Computed values

BaIr2In9 (space group P6/mmm) was studied in r²SCAN, where its L* value equals 83, its a* (CIELAB colour) equals 0.00, its yellowness (b*) equals 2 and its metric chroma C*_ab equals 2.